Relaxed structures from a DFT study of the reaction O-H* + O-SiH2(NEt2)* → (O)2SiH2* + HNEt2 (later ligand exchange; following O-H* + SiH2(NEt2)2 → O-SiH2(NEt2)* + HNEt2; the grafted Si is bonded to one O of the surface) on α-cristobalite SiO2(101) with 4.9 single silanols per nm²

They can include metastable forms, forms that only their symmetry keeps from distorting, and reference structures, such as a clean host or a free molecule. Many lattices were held, and may come from another functional. Learned potentials proposed many of the starting structures, and made any amorphous part.

A slab (4 C, 27 H, 1 N, 64 O and 33 Si atoms), relaxed in r2SCAN+rVV10 with the first 40 atoms held:
129
Lattice="12.8567 0 0 -2.0524 12.6918 0 0 0 25" pbc="T T F"
H 7.08 2.814 6
H 3.353 5.987 6
H -0.375 9.16 6
H 8.755 12.333 6
H 1.73 0.184 6.474
H 10.859 3.357 6.474
H 7.132 6.53 6.474
H 3.405 9.703 6.474
O 5.86 1.102 7.332
O 2.133 4.275 7.332
O 11.262 7.448 7.332
O 7.535 10.621 7.332
Si 6.589 2.542 7.355
Si 2.862 5.715 7.355
Si -0.866 8.888 7.355
Si 8.264 12.061 7.355
Si 2.254 0.294 7.843
O 9.266 0.518 7.774
Si 11.383 3.467 7.843
O 5.539 3.691 7.774
Si 7.656 6.64 7.843
O 1.812 6.864 7.774
Si 3.929 9.813 7.843
O 10.942 10.037 7.774
O 0 2.816 7.898
O 9.129 5.989 7.898
O 5.402 9.162 7.898
O 1.675 12.335 7.898
Si 5.232 0.017 8.345
O 2.383 1.84 8.29
Si 1.505 3.19 8.345
O 11.512 5.013 8.29
Si 10.634 6.363 8.345
O 7.785 8.186 8.29
Si 6.907 9.536 8.345
O 4.058 11.358 8.29
O 7.806 2.577 8.414
O 4.078 5.75 8.414
O 0.351 8.923 8.414
O 9.48 12.096 8.414
Si 9.108 1.722 8.851
O 10.41 2.677 8.867
Si 5.377 4.888 8.854
O 6.679 5.847 8.868
Si 1.652 8.069 8.861
O 2.957 9.02 8.866
Si 10.776 11.238 8.851
O -0.773 12.189 8.869
O 5.281 0.652 9.823
O 1.536 3.828 9.826
O 10.667 7.001 9.825
O 6.893 10.164 9.836
O 5.18 4.28 10.341
O 10.529 10.671 10.343
O 8.933 1.155 10.354
O 1.463 7.543 10.382
Si 4.592 0.378 11.25
O 0.089 2.144 11.23
O 9.169 5.346 11.213
O 1.776 11.642 11.197
Si 0.87 3.565 11.265
Si 9.979 6.75 11.256
O 5.479 8.508 11.31
Si 6.26 9.928 11.302
O 3.549 1.575 11.552
O -0.151 4.77 11.602
O 8.97 7.963 11.589
O 5.252 11.135 11.677
Si 9.409 1.385 11.885
Si 5.643 4.48 11.881
Si 1.913 7.731 11.931
Si 11.051 10.853 11.865
O -0.331 10.225 12.005
O 7.127 3.895 12.135
O 10.871 0.763 12.156
O 5.737 6.047 12.239
O 3.382 7.113 12.181
O 9.532 2.952 12.261
O -1.676 12.413 12.273
O 5.739 0.423 12.391
Si 12.426 1.114 12.378
O 2.026 3.569 12.399
Si 8.666 4.311 12.361
O 11.127 6.739 12.398
Si 4.942 7.44 12.414
O 2.011 9.282 12.393
O 7.449 9.957 12.398
Si 1.18 10.675 12.367
Si 3.336 2.671 12.728
Si -0.397 5.89 12.748
O 8.341 0.628 12.83
O 4.609 3.666 12.829
O 0.855 6.909 12.845
Si 8.754 9.074 12.75
O 10.034 10.06 12.845
Si 5.034 12.303 12.774
O 1.261 11.517 13.743
O -0.18 1.811 13.835
O 8.884 5.018 13.819
O 5.177 8.023 13.91
H 3.193 0.919 14.082
H 0.739 1.783 14.142
O 3.004 1.873 14.112
H 9.792 4.982 14.154
O -0.729 5.151 14.163
H 8.69 7.404 14.238
H 6.092 8.188 14.178
O 8.418 8.328 14.16
O 4.83 11.653 14.24
H -0.417 4.243 14.262
H 1.802 11.25 14.567
H 3.592 9.367 14.92
H 1.096 8.945 15.003
H 5.652 0.721 15.652
H 2.057 7.626 15.673
Si 4.112 12.024 15.657
C 1.77 8.67 15.818
C 3.016 9.539 15.832
N 2.725 10.991 15.909
H 0.432 12.58 16.231
H 0.009 10.877 16.428
H 3.661 9.242 16.675
H 5.101 11.829 16.744
H 1.214 8.734 16.757
C 0.531 11.716 16.893
C 1.995 11.391 17.14
H 2.48 12.272 17.587
H 0.033 11.955 17.836
H 2.097 10.59 17.882

A slab (4 C, 27 H, 1 N, 64 O and 33 Si atoms), relaxed in r2SCAN+rVV10 with the first 40 atoms held:
129
Lattice="12.8567 0 0 -2.0524 12.6918 0 0 0 25" pbc="T T F"
H 7.08 2.814 6
H 3.353 5.987 6
H -0.375 9.16 6
H 8.755 12.333 6
H 1.73 0.184 6.474
H 10.859 3.357 6.474
H 7.132 6.53 6.474
H 3.405 9.703 6.474
O 5.86 1.102 7.332
O 2.133 4.275 7.332
O 11.262 7.448 7.332
O 7.535 10.621 7.332
Si 6.589 2.542 7.355
Si 2.862 5.715 7.355
Si -0.866 8.888 7.355
Si 8.264 12.061 7.355
Si 2.254 0.294 7.843
O 9.266 0.518 7.774
Si 11.383 3.467 7.843
O 5.539 3.691 7.774
Si 7.656 6.64 7.843
O 1.812 6.864 7.774
Si 3.929 9.813 7.843
O 10.942 10.037 7.774
O 0 2.816 7.898
O 9.129 5.989 7.898
O 5.402 9.162 7.898
O 1.675 12.335 7.898
Si 5.232 0.017 8.345
O 2.383 1.84 8.29
Si 1.505 3.19 8.345
O 11.512 5.013 8.29
Si 10.634 6.363 8.345
O 7.785 8.186 8.29
Si 6.907 9.536 8.345
O 4.058 11.358 8.29
O 7.806 2.577 8.414
O 4.078 5.75 8.414
O 0.351 8.923 8.414
O 9.48 12.096 8.414
Si 5.379 4.89 8.85
Si 1.651 8.065 8.845
Si 9.105 1.717 8.864
O 10.408 2.674 8.866
O 6.678 5.851 8.865
O 2.952 9.022 8.868
Si 10.787 11.238 8.861
O -0.773 12.201 8.865
O 5.172 0.69 9.797
O 1.534 3.864 9.807
O 10.663 7.011 9.822
O 6.894 10.203 9.821
O 5.199 4.294 10.341
O 1.454 7.454 10.326
O 8.926 1.16 10.376
O 10.669 10.669 10.375
O 0.102 2.196 11.222
Si 0.85 3.633 11.241
O 9.181 5.377 11.239
Si 4.603 0.538 11.291
Si 9.98 6.787 11.26
O 5.432 8.605 11.273
Si 6.245 10.01 11.286
O 1.82 11.792 11.459
O 3.569 1.732 11.628
O -0.201 4.822 11.551
O 8.98 8.012 11.578
O 5.253 11.222 11.672
Si 9.415 1.387 11.912
Si 5.673 4.562 11.866
Si 1.934 7.686 11.851
Si -1.732 10.903 11.921
O 10.898 0.802 12.148
O 5.821 6.147 12.144
O 3.403 7.067 12.116
O 5.895 0.696 12.235
O 7.132 3.945 12.159
O 2.074 9.254 12.185
O 9.517 2.961 12.267
Si 4.944 7.484 12.335
O -0.256 10.338 12.263
O -1.65 12.476 12.273
Si 12.446 1.172 12.377
O 1.996 3.717 12.376
Si 8.678 4.333 12.382
O 11.133 6.802 12.4
O 7.443 10.004 12.376
Si 1.317 10.65 12.498
Si -0.403 5.925 12.722
Si 8.758 9.133 12.729
Si 3.319 2.866 12.766
O 4.595 3.861 12.846
O 0.872 6.922 12.81
O 10.046 10.109 12.838
Si 5.006 12.403 12.768
O 8.411 0.593 12.906
O -0.16 1.883 13.825
O 8.912 5.031 13.841
O 5.142 8.063 13.848
O 1.71 11.067 14.003
H 0.758 1.858 14.143
O -0.718 5.181 14.138
H 6.06 8.231 14.11
O 8.392 8.399 14.141
O 2.938 2.196 14.194
H -0.383 4.281 14.246
H 9.82 4.985 14.173
O 4.487 11.758 14.156
H 8.722 7.501 14.267
H 4.687 0.491 14.513
H 3.568 1.503 14.495
H 3.678 9.257 14.765
H 1.848 7.683 14.913
Si 2.97 11.737 14.884
N 3.457 9.859 15.561
H 5.488 10.266 15.722
C 2.066 7.815 15.975
H 1.408 9.855 16.04
H 2.928 7.193 16.223
C 2.298 9.277 16.3
H 2.768 11.968 16.344
H 5.251 7.827 16.375
C 4.693 9.928 16.388
H 1.201 7.439 16.528
C 5.099 8.641 17.086
H 4.528 10.722 17.125
H 2.475 9.428 17.367
H 6.042 8.811 17.612
H 4.365 8.317 17.827

A slab (4 C, 27 H, 1 N, 64 O and 33 Si atoms), relaxed in r2SCAN+rVV10 with the first 40 atoms held:
129
Lattice="12.8567 0 0 -2.0524 12.6918 0 0 0 25" pbc="T T F"
H 7.08 2.814 6
H 3.353 5.987 6
H -0.375 9.16 6
H 8.755 12.333 6
H 1.73 0.184 6.474
H 10.859 3.357 6.474
H 7.132 6.53 6.474
H 3.405 9.703 6.474
O 5.86 1.102 7.332
O 2.133 4.275 7.332
O 11.262 7.448 7.332
O 7.535 10.621 7.332
Si 6.589 2.542 7.355
Si 2.862 5.715 7.355
Si -0.866 8.888 7.355
Si 8.264 12.061 7.355
Si 2.254 0.294 7.843
O 9.266 0.518 7.774
Si 11.383 3.467 7.843
O 5.539 3.691 7.774
Si 7.656 6.64 7.843
O 1.812 6.864 7.774
Si 3.929 9.813 7.843
O 10.942 10.037 7.774
O 0 2.816 7.898
O 9.129 5.989 7.898
O 5.402 9.162 7.898
O 1.675 12.335 7.898
Si 5.232 0.017 8.345
O 2.383 1.84 8.29
Si 1.505 3.19 8.345
O 11.512 5.013 8.29
Si 10.634 6.363 8.345
O 7.785 8.186 8.29
Si 6.907 9.536 8.345
O 4.058 11.358 8.29
O 7.806 2.577 8.414
O 4.078 5.75 8.414
O 0.351 8.923 8.414
O 9.48 12.096 8.414
Si 5.379 4.89 8.85
Si 1.651 8.064 8.845
Si 9.105 1.717 8.864
O 10.408 2.674 8.866
O 6.678 5.851 8.865
O 2.952 9.022 8.867
Si 10.787 11.238 8.861
O -0.774 12.201 8.865
O 5.173 0.691 9.796
O 1.533 3.864 9.807
O 10.663 7.012 9.821
O 6.891 10.203 9.82
O 5.199 4.293 10.34
O 1.458 7.45 10.326
O 8.926 1.159 10.376
O 10.668 10.668 10.374
O 0.097 2.202 11.223
Si 0.848 3.636 11.242
O 9.178 5.382 11.239
Si 4.6 0.54 11.289
Si 9.979 6.79 11.259
O 5.43 8.61 11.282
Si 6.244 10.015 11.288
O -0.199 4.829 11.55
O 1.815 11.796 11.453
O 3.568 1.736 11.624
O 8.979 8.017 11.576
O 5.253 11.228 11.673
Si 9.414 1.389 11.912
Si 5.672 4.563 11.866
Si 1.935 7.689 11.851
Si -1.732 10.905 11.92
O 10.896 0.803 12.15
O 5.822 6.148 12.138
O 3.403 7.071 12.126
O 5.889 0.696 12.238
O 7.132 3.946 12.159
O 2.075 9.258 12.175
O 9.518 2.964 12.262
Si 4.947 7.485 12.342
O -0.257 10.339 12.261
O -1.651 12.479 12.268
Si 12.444 1.174 12.377
O 1.995 3.719 12.377
Si 8.677 4.336 12.381
O 11.131 6.806 12.399
O 7.444 10.011 12.374
Si 1.316 10.652 12.493
Si -0.403 5.931 12.722
Si 8.757 9.138 12.727
Si 3.317 2.868 12.765
O 4.594 3.863 12.845
O 0.871 6.929 12.811
O 10.045 10.113 12.839
Si 5.003 12.406 12.77
O 8.407 0.6 12.907
O -0.16 1.881 13.827
O 8.912 5.03 13.841
O 5.151 8.055 13.858
O 1.711 11.067 13.998
H 0.758 1.855 14.145
O -0.72 5.188 14.137
H 6.071 8.221 14.117
O 8.387 8.403 14.138
O 2.938 2.195 14.191
H 9.819 4.983 14.174
O 4.486 11.76 14.159
H -0.375 4.292 14.252
H 8.729 7.51 14.272
H 4.686 0.491 14.517
H 3.569 1.502 14.492
H 3.707 9.258 14.77
H 1.983 7.594 14.939
Si 2.967 11.735 14.884
N 3.465 9.855 15.564
H 5.488 10.287 15.748
C 2.132 7.773 16.006
H 1.405 9.79 15.974
H 2.991 7.184 16.331
C 2.305 9.254 16.285
H 2.754 11.96 16.344
H 5.281 7.857 16.439
C 4.688 9.95 16.408
H 1.244 7.397 16.521
C 5.102 8.68 17.133
H 4.504 10.753 17.13
H 2.44 9.45 17.352
H 6.032 8.875 17.673
H 4.361 8.357 17.867

A slab (4 C, 27 H, 1 N, 64 O and 33 Si atoms), relaxed in r2SCAN+rVV10 with the first 40 atoms held:
129
Lattice="12.8567 0 0 -2.0524 12.6918 0 0 0 25" pbc="T T F"
H 7.08 2.814 6
H 3.353 5.987 6
H -0.375 9.16 6
H 8.755 12.333 6
H 1.73 0.184 6.474
H 10.859 3.357 6.474
H 7.132 6.53 6.474
H 3.405 9.703 6.474
O 5.86 1.102 7.332
O 2.133 4.275 7.332
O 11.262 7.448 7.332
O 7.535 10.621 7.332
Si 6.589 2.542 7.355
Si 2.862 5.715 7.355
Si -0.866 8.888 7.355
Si 8.264 12.061 7.355
Si 2.254 0.294 7.843
O 9.266 0.518 7.774
Si 11.383 3.467 7.843
O 5.539 3.691 7.774
Si 7.656 6.64 7.843
O 1.812 6.864 7.774
Si 3.929 9.813 7.843
O 10.942 10.037 7.774
O 0 2.816 7.898
O 9.129 5.989 7.898
O 5.402 9.162 7.898
O 1.675 12.335 7.898
Si 5.232 0.017 8.345
O 2.383 1.84 8.29
Si 1.505 3.19 8.345
O 11.512 5.013 8.29
Si 10.634 6.363 8.345
O 7.785 8.186 8.29
Si 6.907 9.536 8.345
O 4.058 11.358 8.29
O 7.806 2.577 8.414
O 4.078 5.75 8.414
O 0.351 8.923 8.414
O 9.48 12.096 8.414
Si 5.38 4.892 8.85
Si 1.652 8.064 8.848
Si 9.104 1.717 8.859
O 10.407 2.673 8.866
O 6.679 5.851 8.865
O 2.951 9.024 8.866
Si 10.786 11.237 8.858
O -0.776 12.202 8.863
O 5.218 0.705 9.798
O 1.504 3.837 9.825
O 10.646 7.018 9.817
O 6.895 10.196 9.82
O 5.201 4.297 10.341
O 1.471 7.454 10.333
O 8.91 1.147 10.363
O 10.665 10.645 10.361
Si 4.54 0.532 11.242
O -0.002 2.254 11.282
Si 0.81 3.654 11.267
O 9.158 5.404 11.253
Si 9.952 6.817 11.254
O 5.42 8.614 11.296
Si 6.232 10.015 11.279
O 1.705 11.806 11.283
O 3.534 1.75 11.569
O -0.176 4.896 11.575
O 8.951 8.046 11.561
O 5.229 11.242 11.604
Si 9.372 1.388 11.903
Si 5.665 4.575 11.869
Si 1.937 7.728 11.86
Si -1.757 10.916 11.905
O 2.07 9.312 12.121
O 10.835 0.772 12.177
O 9.497 2.963 12.231
O 7.121 3.958 12.177
O 5.795 6.155 12.152
O 3.393 7.105 12.168
O -1.681 12.498 12.198
O 5.737 0.602 12.325
O -0.283 10.359 12.277
Si 12.382 1.166 12.397
O 1.965 3.686 12.403
Si 8.673 4.342 12.387
O 11.108 6.855 12.386
Si 4.943 7.506 12.382
O 7.418 10.038 12.378
Si 1.292 10.694 12.393
Si 3.31 2.855 12.739
Si -0.415 6.011 12.732
Si 8.733 9.16 12.724
Si 4.958 12.374 12.732
O 4.581 3.851 12.832
O 0.861 7.004 12.829
O 10.02 10.138 12.829
O 8.309 0.633 12.873
O 1.773 11.262 13.832
O -0.231 1.776 13.883
O 8.931 5.003 13.853
O 5.147 8.066 13.888
O 8.374 8.427 14.134
O 4.492 11.661 14.115
H 0.685 1.779 14.194
O 2.976 2.148 14.165
H 9.843 4.957 14.177
O -0.78 5.314 14.156
H 6.052 8.242 14.183
H 8.766 7.564 14.307
H -0.148 4.698 14.541
H 3.634 1.573 14.576
H 2.192 5.223 14.597
Si 3.016 11.609 14.841
H 3.172 7.436 14.986
H 4.775 0.281 15.359
C 2.147 5.19 15.692
H 0.804 6.851 15.885
N 2.746 7.628 15.886
H 3.078 10.624 15.925
H 1.399 4.442 15.987
H 3.116 4.83 16.044
C 1.803 6.572 16.245
H 5.215 6.353 16.307
H 4.388 8.734 16.46
C 3.797 7.903 16.857
C 4.738 6.75 17.209
H 1.736 6.535 17.339
H 4.208 5.93 17.703
H 3.317 8.274 17.771
H 5.524 7.091 17.889
